tetragonal MnFe2Pt [I4/mmm], (100) surface, film 3.6 angstroms in thickness | PBEsol+SOC (remark: not the ground state) | WF: 4.3 eV